According to ωB97M-V/SMD//B3LYP-D4, Si-Si bond breaking in SiH2-Si by HF2⁻/NH4⁺ in water, edge site, ten-atom Si cage with H termination, (100)-face cluster model (reactants plus 3 explicit H2O, preformed etchant complex conc. 1 M, associative mechanism) (remark: this method missed its lab check; no saddle was found, so a constrained structure stands in for it) has an electronic energy of TS2 (Si–Si bond cleavage) relative to separated reactants of 51.8 kJ mol⁻¹.
At the ωB97M-V/SMD//B3LYP-D4 level, the aqueous cleavage of the Ti-N bond of Ti(OH)3-NHTi(OH)3 (a cluster model of the oxidised surface of a nitride of Ti) by NH2OH (by its O) (3 additional explicit H₂O, etchant at 1 mol L⁻¹, path starting with binding of the new group at the metal center) (remark: this method missed its lab check; no saddle was found, so a constrained structure stands in for it; includes the metal's uptake of water; the metal may hold too few waters; forms with a further bridge, which can be much lower, were left out) shows an electronic energy of TS2 (Ti-N bond cleavage) relative to the separated reactants of -90.3 kJ mol⁻¹.
According to ωB97M-V/SMD//B3LYP-D4, Ti–N bond scission by H3PO4(aq) in the Ti(OH)3-NHTi(OH)3 cluster model of an oxidized Ti nitride surface (3 additional explicit H₂O, etchant at 1 mol L⁻¹, path starting with binding of the new group at the metal center) (remark: this method missed its lab check; no saddle was found, so a constrained structure stands in for it; includes the metal's uptake of water; the metal may hold too few waters; forms with a further bridge, which can be much lower, were left out) has an electronic energy of TS2 (Ti-N bond cleavage and H transfer) relative to the separated reactants of -122.7 kJ mol⁻¹.
According to ωB97M-V/SMD//B3LYP-D4, Si-C bond oxidation of Si(OH)F2-CH2SiH3 (cluster model for SiC or SiCO) by aqueous H2O2 (with 3 extra water molecules treated explicitly, 1 mol L⁻¹ etchant, oxidation via a multistep mechanism) (remark: this method missed its lab check; probably too high, as this functional overestimates saddles with a long O-O bond) has a ΔE_el of the second saddle point vs. separated reactants, C-O forms, Si-C breaks, O-O breaks and H transfer of 81.3 kJ mol⁻¹.
According to ωB97M-V/SMD//B3LYP-D4, the aqueous cleavage of the Si-O bond of Si(OH)2-O in the ring Si(OH)2O(Si(OH)2O) (a cluster model of strained SiO2) by HF with H3O⁺ (reactants plus 3 explicit H2O, preformed etchant complex conc. 1 M, associative mechanism) (remark: this method missed its lab check; no saddle was found, so a constrained structure stands in for it) has an electronic energy of TS2 (Si-O bond cleavage) relative to the separated reactants of -81.8 kJ mol⁻¹.
According to ωB97M-V/SMD//B3LYP-D4, aqueous cleavage of the Hf-O bond in Hf(OH)3-OAl(OH)2(H2O) (cluster model of doped or mixed HfO2) by HF2⁻ (3 additional explicit H₂O, etchant at 1 mol L⁻¹, path starting with binding of the new group at the metal center) (remark: this method missed its lab check; includes the metal's uptake of water; the metal may hold too few waters; forms with a further bridge, which can be much lower, were left out) has an electronic energy of TS2 (Hf–F bond formation) relative to separated reactants of -172.0 kJ mol⁻¹ and an electronic energy ΔE of the third TS (rupture of the Hf–O bond) measured from the isolated reactants of -192.6 kJ mol⁻¹.
At the ωB97M-V/SMD//B3LYP-D4 level, the aqueous Ge–H oxidation reaction between CH3C(O)OOH and the Ge(GeH3)2F-H cluster model of Ge (with 3 extra water molecules treated explicitly, 1 mol L⁻¹ etchant, oxidation via a multistep mechanism) (remark: this method missed its lab check; probably too high, as this functional overestimates saddles with a long O-O bond) shows an electronic energy of the second transition state relative to the separated reactants (Ge-O forms, H-O forms, Ge-H breaks and O-O breaks) of 75.2 kJ/mol.